Simulation summary

interstitial In near the interface of amorphous Al2O3 on amorphous InGaZn4O7, 4.5 Å into the amorphous Al2O3 from interface 2, bonded to 6 O at charge +3, bonded to 1 Al + 1 O at charge +1 | TASK (remark: one site in one model; a metastable level in HSE06; the same calculation in HSE06 missed its lab check) | (+2/+1) charge transition level above the VBM of amorphous InGaZn4O7: 2.16 eV